Computed values

1. RhAl3 (P63/mmc), (11-20) surface, 8.5 Å film: r2SCAN+D3(BJ) electronic density of states near the Fermi level (within about 0.2 eV) 0.280 states/eV per atom